## AlNaSe2 (space group C2/c, No. 15), ε_biax = -1.6% in the (001) plane
r2SCAN results
total energy per atom referenced to zero strain: 1.317 meV atom⁻¹
direction-averaged in-plane stress σip (positive for tension): -0.543 GPa

## Cs2Se (space group Fm-3m)
rSCAN results
cell volume per atom: 50 Å^3/atom

## NbZnLaBaO6 (space group P1, No. 1)
r2SCAN results
static k value: 39

## In2YRbF6 (space group R3, No. 146), at 1.5 gigapascals
HSE06 results
theoretical minimum direct band gap: 4.257 eV